We ran MS-PBEl on a (0 1 0)-oriented Sc3AsTe3 surface (space group P21/m) (7.9 Å film) and found that its electron affinity is 4.27 eV. When a (1 1 0)-oriented V5Pd7 surface (space group C2/m) (10.3 Å film) is calculated with optB88-vdW (remark: doubtful: it includes the strain energy of another functional's geometry), the specific surface energy is 2.29 J/m². When iridium substituting for rhodium in V6RhPt (space group Pm-3) (1 in 4) is calculated with MS1, the electronic DOS in a window of about ±0.4 eV centered on the Fermi energy is 0.977 states/eV per atom. When Pt6In8Si (space group R-3) is calculated with PBEsol, the C33 is 200.5 GPa, the C44 is 56.16 GPa, the ν_VRH is 0.345, the polycrystalline P-wave velocity is 3.961 km s⁻¹, the transverse sound velocity vt of the polycrystalline aggregate is 1.928 km s⁻¹ and the θD from the mean sound velocity is 240.8 K.